Computed values

LAK ΔSCF on r²SCAN geometries run on gallium zinc oxide (amorphous, 2 Ga per 1 Zn), Ga atom (with a share of the trapped electrons; neighbours O at 1.85, 2.00 and 2.00 Å; nearest metal Ga at 2.47 Å; 1.76 Å from the defect) at an O vacancy with one H 3.5 Å away (charge -1; as H on metal; the missing O was bonded to 2 Ga and 1 Zn; the metals nearest to the vacant site are Ga at 1.3 Å, Ga at 1.8 Å, Zn at 2.1 Å, Ga at 3.2 Å and Ga at 3.5 Å) (remark: not checked against measurements; a learned potential made the glass; metals trap two of the electrons; without the cell's charged background, about 0.2 eV higher per unit of positive charge) finished: ΔBE(Ga 2p) relative to the Ga mean in the defect-free film = -0.41 eV
LAK ΔSCF on r²SCAN geometries run on amorphous In-Ga-Zn oxide (In:Ga:Zn = 1:2:1), Ga atom (neighbours O at 1.81, 1.83, 1.83 and 1.89 Å; nearest metal Ga at 3.04 Å), defect-free, quenched sample 6 (remark: not checked against measurements; a learned potential made the glass) finished: ΔBE(Ga 2p) relative to the Ga mean in the defect-free film = 0.19 eV
LAK ΔSCF on r²SCAN geometries run on amorphous In-Ga-Zn oxide (In:Ga:Zn = 1:3:6), Ga atom (neighbours O at 1.82, 1.84, 1.85 and 1.91 Å; nearest metal Ga at 3.02 Å), defect-free, quenched sample 8 (remark: not checked against measurements; a learned potential made the glass) finished: ΔBE(Ga 2p) relative to the Ga mean in the defect-free film = 0.03 eV
HSE06 ΔSCF run on non-crystalline Al2O3 layer over a non-crystalline InGaZnO4 underlayer, Ga atom (bonded to 4 O at 1.82 to 1.92 Å; 2.3 Å from the defect's centre; 1.2 Å into the amorphous InGaZnO4 from the interface) at an O vacancy with added H and F (charge +2; 0.6 Å into the amorphous InGaZnO4 from the interface) in a stack (remark: atoms' shifts narrowly missed their lab check; one small model of the interface; includes a wider rearrangement of the stack; an unsure alignment) finished: Ga 2p core-level shift (CLS) referenced to the same atom in the defect-free cell = 0.56 eV
HSE06 ΔSCF run on amorphous SiO2 on amorphous InGaZnO4, Ga atom (bonded to 3 O at 1.80 to 1.83 Å and 1 F at 1.91 Å; bonded to the added F; 5.8 Å into the amorphous InGaZnO4 from the interface) at an O vacancy with added F (charge +1; 6.4 Å into the amorphous InGaZnO4 from the interface) in a stack (remark: atoms' shifts narrowly missed their lab check; one small model of the interface) finished: core-level shift (CLS) of Ga 2p from its mean binding energy inside the pristine (defect-free) amorphous InGaZnO4 = 0.64 eV
LAK ΔSCF on r²SCAN geometries run on indium gallium oxide (amorphous, 2 In per 1 Ga), Ga atom (with a share of the trapped electrons; neighbours O at 1.85, 1.88 and 1.90 Å; nearest metal In at 2.62 Å; 2.1 Å from the defect) at an O vacancy holding one H (charge -1; as H on metal; the missing O was bonded to 1 In and 2 Ga; nearest metals In at 1.5 Å, Ga at 2.1 Å, Ga at 2.1 Å, In at 3.2 Å and Ga at 3.4 Å) (remark: not checked against measurements; a learned potential made the glass; the structure isn't a minimum in HSE06; it may ionize in a larger cell; metals trap two of the electrons, and in HSE06 such forms are almost never as stable as charge +1; without the cell's charged background, about 0.2 eV higher per unit of positive charge) finished: ΔBE(Ga 2p) relative to the Ga mean in the defect-free film = -0.72 eV
HSE06 ΔSCF on r²SCAN geometries run on GaAs, Ga_{As}-v_{As} pair, charge -1, atom: Ga with 3 As at 2.39 to 2.40 Å, 2.9 Å from the defect (remark: such values missed their lab check, which had only other elements; one k-point can split like atoms by about 0.3 eV) finished: Ga 2p binding energy shift with respect to the pristine bulk = 0.41 eV
HSE06 ΔSCF on r²SCAN geometries run on gallium zinc oxide (amorphous, 1 Ga per 1 Zn), Ga atom (with a share of the trapped electrons; neighbours O at 1.87, 1.92 and 2.12 Å; nearest metal Ga at 2.59 Å; 4.32 Å from the defect) at interstitial H (charge -1; as a hydroxyl; nearest metals Zn at 2.2 Å, Zn at 2.4 Å, Ga at 2.5 Å, Ga at 3.0 Å and Ga at 3.0 Å) (remark: not checked against measurements; a learned potential made the glass; metals trap two of the electrons; includes a lasting rearrangement of the glass; without the cell's charged background, about 0.2 eV higher per unit of positive charge) finished: ΔBE(Ga 2p) relative to the Ga mean in the defect-free film = 0.05 eV
PBEsol ΔSCF on HSE06 geometries run on non-crystalline HfO2 layer over a non-crystalline In3GaZn2O8 underlayer, Ga atom (bonded to 4 O at 1.85 to 1.87 Å; 3.8 Å from the defect's centre; 3.6 Å into the amorphous In3GaZn2O8 from the interface) at an O vacancy with added 2 H (charge +2; 1.3 Å into the amorphous In3GaZn2O8 from the interface) in a stack (remark: atoms' shifts narrowly missed their lab check; one small model of the interface) finished: core-level shift (CLS) of Ga 2p from its mean binding energy inside the pristine (defect-free) amorphous In3GaZn2O8 = 0.77 eV, gallium 2p chemical shift excluding final-state screening, referred to the average photoemission line inside the amorphous In3GaZn2O8 film without the defect = 0.85 eV, screening contribution to the Ga 2p binding-energy shift with respect to the average inside the a-In3GaZn2O8 without the defect = -0.08 eV
LAK ΔSCF on r²SCAN geometries run on Ga2O3 in the amorphous phase, Ga atom (with a share of the trapped electrons; neighbours O at 1.94, 1.96, 2.02 and 2.02 Å; nearest metal Ga at 2.42 Å; 3.49 Å from the defect) at an O vacancy holding one H (charge -1; as H on metal; the missing O was bonded to 3 Ga; nearest metals Ga at 1.9 Å, Ga at 2.0 Å, Ga at 2.2 Å, Ga at 3.0 Å and Ga at 3.2 Å) (remark: not checked against measurements; a learned potential made the glass; metals trap two of the electrons; without the cell's charged background, about 0.2 eV higher per unit of positive charge) finished: ΔBE(Ga 2p) relative to the Ga mean in the defect-free film = -1.19 eV
HSE06 ΔSCF on r²SCAN geometries run on indium gallium oxide (amorphous, 1 In per 2 Ga), Ga atom (neighbours O at 1.91, 1.97, 2.04, 2.09 and 2.34 Å; H at 1.65 Å; nearest metal Ga at 3.04 Å; 1.65 Å from the defect) at interstitial H (charge -1; as H on metal; nearest metals Ga at 1.7 Å, Ga at 1.9 Å, In at 3.3 Å, Ga at 3.4 Å and Ga at 3.4 Å) (remark: not checked against measurements; a learned potential made the glass; usually not the lowest form at this charge; without the cell's charged background, about 0.2 eV higher per unit of positive charge) finished: ΔBE(Ga 2p) relative to the Ga mean in the defect-free film = -0.34 eV
r²SCAN ΔSCF run on non-crystalline In–Ga–Zn oxide with [In]:[Ga]:[Zn] = 2:3:1, Ga atom (neighbours O at 1.82, 1.89 and 1.91 Å; H at 1.57 Å; nearest metal In at 2.96 Å; 1.57 Å from the defect) at an O vacancy holding one H (charge -1; as H on metal; the missing O was bonded to 2 In, 1 Ga and 1 Zn; nearest metals In at 2.1 Å, Zn at 2.1 Å, Ga at 2.3 Å, In at 2.9 Å and Ga at 3.4 Å) (remark: not checked against measurements; a learned potential made the glass; it may ionize in a larger cell; metals trap two of the electrons, and in HSE06 such forms are almost never as stable as charge +1; without the cell's charged background, about 0.2 eV higher per unit of positive charge) finished: ΔBE(Ga 2p) relative to the Ga mean in the defect-free film = -0.33 eV
LAK ΔSCF on r²SCAN geometries run on non-crystalline In–Ga–Zn oxide with [In]:[Ga]:[Zn] = 3:2:1, Ga atom (neighbours O at 1.81, 1.81, 1.86 and 1.94 Å; nearest metal Zn at 3.11 Å; 3.5 Å from the defect) at an O vacancy (charge +2; the missing O was bonded to 1 In and 2 Ga; nearest metals In at 1.9 Å, Ga at 2.2 Å, Ga at 2.7 Å, Ga at 3.4 Å and Ga at 3.5 Å) (remark: not checked against measurements; a learned potential made the glass; includes a lasting rearrangement of the glass; without the cell's charged background, about 0.2 eV higher per unit of positive charge) finished: ΔBE(Ga 2p) relative to the Ga mean in the defect-free film = -0.69 eV
PBEsol ΔSCF on r²SCAN geometries run on GaSb, v_{Ga}-H_{i} pair, charge -2, atom: Ga with 4 Sb at 2.63 to 2.69 Å, 4.2 Å from the defect (remark: such values missed their lab check, which had only other elements; one k-point can split like atoms by about 0.3 eV) finished: Ga 2p binding energy shift with respect to the pristine bulk = -0.48 eV
PBEsol ΔSCF on HSE06 geometries run on Al2O3/In0.5Ga0.5As(001) stack (cation-terminated substrate), Ga atom (bonded to 2 O at 1.84 to 1.85 Å and 2 As at 2.42 to 2.46 Å; 1.9 Å from the defect's centre; 0.9 Å into the In0.5Ga0.5As from the interface) at an O vacancy (charge +2; at the interface) in a stack (remark: atoms' shifts narrowly missed their lab check; one small model of the interface; the alloy is an ordered stand-in) finished: shift in the gallium 2p core-electron binding energy from its mean inside the pristine In0.5Ga0.5As = -0.04 eV, Ga 2p ΔBE (initial-state part, ref. mean BE inside In0.5Ga0.5As without the defect) = -0.60 eV, core-hole relaxation part of the Ga 2p chemical shift with respect to the mean line inside the defect-free In0.5Ga0.5As = 0.56 eV
PBEsol ΔSCF on r²SCAN geometries run on Si, Au_{Si}-Ga_{Si} pair, charge -2, atom: Ga with 3 Si at 2.38 to 2.39 Å and 1 Au at 2.61 Å, part of the defect (remark: such values missed their lab check, which had only other elements; one k-point can split like atoms by about 0.3 eV; less sure, as charge may have moved towards the hole) finished: Ga 2p core-level binding energy shift relative to substitutional Ga on the Si site in charge state -1 = 0.19 eV